Within r²SCAN+rVV10, the band of the Hf-O stretch of OH bonded to Hf (the 3rd highest in wavenumber of 3 such; 2 modes per cell) at the reacting site before the step Hf-O-H* + SiCl4 → Hf-O-SiCl3* + HCl (earlier: HfCl4 binds at O-H and loses Cl as HCl, then H2O replaces the grafted group's Cl with OH, releasing HCl (three times)) on hydroxylated α-cristobalite SiO$_2$(101) (single silanols, 4.9 OH/nm²) (simulation cell of 1.6 nm²) (remark: not checked against measurements) is found to have an infrared intensity (per cell, field normal to the surface) of 14 km/mol.

Within PBEsol, the band of the Si-H stretch of SiH bonded to three Si (3 modes per cell) at the reacting site before the step SiHCl3(g) → SiHCl2* + Cl* (at two bonded surface atoms (bare Si and bare Si)) on Si(110) surface with all other sites capped by H (simulation cell of 1.3 nm²) (remark: not checked against measurements) is found to have an infrared intensity (per cell, field normal to the surface) of 21 km/mol.